{"compound": "Sr6TiO8 (strontium titanium oxide)", "space_group": "#225", "method": "r2SCAN", "closest Ti–O contact distance [Å]": 2.04, "closest Sr–O contact distance [Å]": 2.51}